DFT results

Compound  Space group  Theory  Result
La4GeBiSe2  P2/m, monoclinic  r2SCAN+rVV10  mean La Bader volume 24.1 Å³; mean Ge Bader volume 37.8 Å³; mean Bi Bader volume 43.1 Å³; mean Se Bader volume 35.3 Å³
AuPd6Sb  P4/mmm, tetragonal  r2SCAN meta-GGA  mean Pd Bader volume 15.4 Å³; mean Au Bader volume 17.6 Å³; mean Sb Bader volume 16.6 Å³
AuCuNa2Br6  P1, triclinic  r2SCAN+rVV10  mean Na Bader volume 10.1 Å³; mean Cu Bader volume 13.2 Å³; mean Au Bader volume 21.0 Å³; mean Br Bader volume 36.2 Å³
C7H5N3O  P21/c, monoclinic  r2SCAN+rVV10  mean C Bader volume 9.4 Å³; mean H Bader volume 5.1 Å³; mean O Bader volume 16.0 Å³; mean N Bader volume 16.6 Å³
CaBaGe  Pnma, orthorhombic  r2SCAN meta-GGA  mean Ba Bader volume 32.3 Å³; mean Ca Bader volume 16.8 Å³; mean Ge Bader volume 51.0 Å³
In2Au2SrBa  P-3m1, trigonal  r2SCAN meta-GGA  mean Ba Bader volume 29.1 Å³; mean Sr Bader volume 19.2 Å³; mean Au Bader volume 34.5 Å³; mean In Bader volume 28.9 Å³
Zn2Au6Pd  C2/m, monoclinic  r2SCAN meta-GGA  mean Pd Bader volume 15.7 Å³; mean Au Bader volume 18.3 Å³; mean Zn Bader volume 11.3 Å³
C20H18N4O12S2  P-1, triclinic  r2SCAN+rVV10  mean C Bader volume 9.4 Å³; mean H Bader volume 4.2 Å³; mean O Bader volume 16.9 Å³; mean N Bader volume 13.5 Å³; mean S Bader volume 5.1 Å³